Compound; System; Functional; Remark; Total energy relative to the wurtzite-structure film [meV per formula unit]
planar-constrained hexagonal h-GaN with 8.33% of the cations replaced by Mg and 8.33% by Si; epitaxially strained to the (0001) plane of the wurtzite phase at 0% biaxial strain, single Ga40Mg4Si4N48 SQS; r2SCAN+rVV10; not checked against measurements; 543.6